Calculated properties

Calculations on a nearest-neighbor P_Si–Ti_Hf pair in zircon-type HfSiO4 (charge -2, spin 1/2, about C1 symmetry, nucleus: P with 3 O at 1.56 to 1.59 Å and 1 Si at 2.30 Å, part of the defect, 2.95 Å from the atom with the most spin) with HSE06 (remark: the isotropic part lacks core polarization) yield a ³¹P Fermi contact hyperfine constant of 0.87 MHz and a ³¹P anisotropic hyperfine coupling constant b (A∥ = a + 2b) of 1.07 MHz.
With harmonic transition-state theory on RPBE//rev-vdW-DF2, we obtain for the formation of Ir(acac)* and O* from IrO(acac)* on the Ir(100) facet (acac: acetylacetonate) a log10 of the rate constant of the forward reaction in s⁻¹ at 200 °C of 5.5, a log10 of the rate constant of the forward reaction in s⁻¹ at 300 °C of 6.9, a log10 of the rate constant of the forward reaction in s⁻¹ at 400 °C of 7.9 and a log₁₀(k_−1/s⁻¹), reverse step, per site with θ = 1 for each reacting adsorbate, T = 300 °C of 4.3.
Calculations on MoCl5 adsorbed on bare bixbyite-structured In2O3(111) (coverage 0.56 per nm², reacted: split into MoOCl3 (with O from the surface, on In and O) and 2 × Cl (on In), 2 Mo-Cl bonds opened) with HSE06-D3//r2SCAN+rVV10 (remark: not checked against measurements; other products may be lower) yield a reactive adsorption energy from the gas (negative if exothermic) of -6.26 eV.
With RPBE//r2SCAN+rVV10, we obtain for the etch step (*N)3Si(OH) + H2O(g) → (*N)2Si(OH)2 + *NH (H2O breaking the Si-N back bond, with a neighbouring group of the surface as the proton's relay) on a-Si3N4 surface model with 4.3 NH2 sites and 4.3 NH sites per nm² (at the Si that starts bonded to O at 1.65, N at 1.73, N at 1.78 and N at 1.79 Å, whose 1.73 Å bond breaks, 1.16 nm² cell) (remark: not checked against measurements; its edge-sharing tetrahedra may be unusually reactive; one patch of a glass that a learned potential made; one site of one small amorphous model; the surface is metastable, as it has a lower form) a ΔE_rxn from isolated reactants to product of 0.32 eV.
Calculations on an O atom (bonded to 1 In and 2 Ga; to 2 In and 2 Ga without the defect; 2.89 Å from the defect) at an O vacancy (charge 0; the missing O was bonded to 1 In and 2 Ga; nearest metals Ga at 1.7 Å, In at 1.8 Å, Ga at 2.4 Å, Ga at 3.4 Å and Ga at 3.4 Å) in In-Ga-O in the amorphous phase (In:Ga at. ratio 1:2) with LAK on r2SCAN geometries (remark: such values missed their lab check; a learned potential made the glass; it may ionize in a larger cell) yield a ¹⁷O quadrupolar coupling constant C_Q of -3.12 MHz.
With r2SCAN ΔSCF on r2SCAN+rVV10 geometries, we obtain for a C atom (bonded to 3 H and C; C-C 1.51 Å) of intact adsorbed (3-aminopropyl)triethoxysilane on bare Ru(0001) (coverage 0.63 per nm²) (remark: not checked against measurements; a charge-transfer final state, so the main line may lie higher) a core-level C 1s binding-energy shift (relative to C bonded to 3 H and C in gaseous APTES, after adding the adsorbate-free surface's work function) of 1.39 eV and a final-state (screening) part of the C 1s shift (relative to C bonded to 3 H and C in gaseous APTES, after adding the adsorbate-free surface's work function) of -0.96 eV.
Calculations on an intermediate of the gas-phase ligand exchange MoOCl3 + Al(N(CH3)2)3 → MoO(N(CH3)2)Cl2 + Al(N(CH3)2)2Cl (doublet, with both the old and the new bonds) with PBE0-D3(BJ)//ωB97X-D3(BJ) (remark: not checked against measurements) yield an enthalpy relative to the separated reactants at 298 K of -196.4 kJ/mol.
Calculations on a nearest-neighbor Al_Hf–Y_Zr pair in ordered Hf0.5Zr0.5O2 (space group Pc) (polar orthorhombic phase, Hf and Zr in alternate (001) planes, charge -2, atom: O with 1 Al at 1.86 Å, 1 Hf at 2.07 Å and 1 Y at 2.32 Å, 1.9 Å from the defect) with r²SCAN yield a ground-state q_Bader(O) of -1.45 e and a shift in the QTAIM atomic charge of O from its value in the defect-free crystal of -0.13 e.
With binary-encounter-Bethe (BEB) theory on G0W0 levels//ωB97X-D3(BJ), we obtain for gaseous ScH(OMe)2 (name: hydridodimethoxoscandium) (remark: not checked against measurements) a total ionisation cross section σ_ion for 10 eV electrons of 0.112 Å², a total ionisation cross section σ_ion for 12 eV electrons of 0.933 Å², a total ionisation cross section σ_ion for 15 eV electrons of 2.44 Å², a total ionisation cross section σ_ion for 20 eV electrons of 5.50 Å², a total ionisation cross section σ_ion for 30 eV electrons of 9.71 Å² and a total ionisation cross section σ_ion for 50 eV electrons of 13.3 Å².
With r2SCAN on HSE06 geometries, we obtain for a nearest-neighbor F_O–F_O pair in quartz-type GeO2 (charge +1, spin 1/2, about C1 symmetry, nucleus: Ge with 4 O at 1.73 to 1.74 Å, 3.39 Å from the atom with the most spin) (remark: this charge is never the stable one; the sign means little, as η is near 1) a ⁷³Ge NQCC (eQV_zz/h) of 15.5 MHz.
With r2SCAN ΔSCF, we obtain for an O atom (bonded to 4 Hf at 2.02 to 2.56 Å; 3.6 Å from the defect's centre; 3.3 Å into the amorphous HfO2 from the electrode's outer plane) at an O vacancy (3.8 Å into the amorphous HfO2 from the electrode's outer plane) in a stack of amorphous HfO2 between Ti3AlC(001) electrodes (remark: atoms' shifts narrowly missed their lab check; one small model of the interface; the stack's own moments are left out; the shift's zero is unsure by a few tenths of an eV) an O 1s CLS vs. the mean BE 3–5.5 Å from the metal in defect-free a-HfO2 of -0.14 eV.
Calculations on the reaction Ge2H6(g) → Ge2H5* + H* (dissociative adsorption) at the two atoms of the upper terrace's last dimer (bare Si and bare Si) on otherwise H-covered Si(001)-2×1 with rebonded SB steps (4.73 nm² cell) with RPBE//r2SCAN+rVV10 (remark: r2SCAN+rVV10 missed its lab check on barriers) yield an E_a from the adsorbed state of 0.15 eV, an apparent activation energy (TS relative to the separated reactants) of 0.24 eV, a reverse activation barrier E_a(rev) of 2.09 eV and a max(E_j − E_i) over all states i and later states j of the reaction path of 0.24 eV.